According to r²SCAN+rVV10 on rescaled rev-vdW-DF2 geometries, F substituting for one Co atom in the top layer of Co/Si-terminated CoSi$_{2}$(110) (F relaxes off the site) (remark: the same calculation in rev-vdW-DF2 missed its lab check on pure metals) has a formation energy of substitutional F on the Co site, with μ_F from gas-phase HF − ½ H$_{2}$ and μ_Co from ferromagnetic bulk Co of -0.30 eV and an energy change on moving the impurity to this site from an equivalent site 3.8 Å below the surface of -2.63 eV. At the BEEF-vdW on rescaled rev-vdW-DF2 geometries level, substitutional Ru on one Si site 5.6 Å below the Si-terminated ZrSi$_{2}$(021) surface (axes c < a < b, Ru relaxes off the site) (remark: the same calculation in rev-vdW-DF2 missed its lab check on pure metals) shows an E$_{sub}$ (Ru replacing Si, solid Ru and Si as references) of 1.65 eV. At the BEEF-vdW on rescaled rev-vdW-DF2 geometries level, substitutional H at a site 2.1 Å below the Cu(111) surface (H sits at the side of the vacancy, whose formation is included) (remark: the same calculation in rev-vdW-DF2 missed its lab check on pure metals; metastable, as the impurity lies lower away from the site) shows a substitution energy (H taken from gaseous ½ H2, Cu returned to solid Cu) of 1.28 eV and an energy change on moving the impurity to this site from an equivalent site 4.1 Å below the surface of -0.09 eV. According to r²SCAN+rVV10 on rescaled rev-vdW-DF2 geometries, Cl in place of one Si atom in the top plane of the Si-terminated MnP-type RhSi(011) surface (axes b < a < c, Cl relaxes off the site) (remark: the same calculation in rev-vdW-DF2 missed its lab check on pure metals; metastable, as the impurity lies lower away from the site) has an energy to replace one silicon atom with chlorine, referred to gaseous HCl less half a molecule of H$_{2}$ and to solid silicon of 0.94 eV and an energy change on moving the impurity to this site from an equivalent site 4.2 Å below the surface of -2.62 eV.